Calculated properties

the reaction HI* + Cl* → HCl* + I* on Ru(0001) by rev-vdW-DF2 => TS I···H distance (bond cleavage) 1.88 angstrom, length of the forming H-Cl bond in the transition state 1.69 angstrom, ν‡ (magnitude of the imaginary frequency, fixed slab) 366 1/cm, total net Bader charge of the adsorbed species in the TS geometry -0.31 e, ZPE correction to the forward barrier -0.06 eV
reaction HI* + O* → OH* + I* on Al/Sc-terminated Al$_3$Sc(111) by rev-vdW-DF2 => TS I···H distance (bond cleavage) 1.71 angstrom, length of the forming H-O bond in the transition state 1.75 angstrom, ν‡ (magnitude of the imaginary frequency, fixed slab) 56 1/cm, total net Bader charge of the adsorbed species in the TS geometry -1.66 e, ZPE correction to the forward barrier -0.01 eV